r²SCAN run on orthorhombic LiFeO2 [Pmmn, #59] finished: computed band-gap energy = 1.54 eV
HSE06 run on tin vanadium fluoride SnVF8 [Cmmm, #65] finished: computed band-gap energy = 3.97 eV
r²SCAN run on sodium chromium fluoride NaCrF4 [P-421m, #113] finished: computed band-gap energy = 3.12 eV
r2SCANh run on LaScSe3 [Pnma] finished: computed band-gap energy = 0.71 eV
HSE06 run on sodium magnesium aluminum fluoride NaMgAlF6 [I-4, #82] finished: computed band-gap energy = 9.53 eV
PBE run on cesium rubidium manganese chloride Cs2RbMnCl5 [I4/mcm, #140] finished: computed band-gap energy = 2.96 eV
r²SCAN run on cesium potassium cobalt oxide CsKCo2O4 [P1, #1] finished: computed band-gap energy = 0.58 eV
HSE06 run on BaTe2 [I4/mcm] finished: computed band-gap energy = 1.14 eV
r2SCAN+rVV10 run on cesium aluminum fluoride CsAl3F10 [C2/m, #12] finished: computed band-gap energy = 7.47 eV
r²SCAN run on RbBaPaZrO6 [P4/nmm, #129] finished: computed band-gap energy = 3.44 eV
HSE06 run on potassium thallium gallium fluoride KTl2GaF6 [C2/m, #12] finished: computed band-gap energy = 5.54 eV
HSEsol run on rubidium titanium selenide Rb2TiSe3 [Cmcm, #63] finished: computed band-gap energy = 1.66 eV